crystal	case	theory	remark	mean adsorption energy per F atom, F taken from gaseous HF minus ½ H₂, negative if exothermic [eV]
layer of atomic F on the Rh(100) surface	F coverage of 5.2 atoms/nm²	r2SCAN+rVV10 on rescaled rev-vdW-DF2 geometries	the same calculation in rev-vdW-DF2 missed its lab check on pure metals	-0.37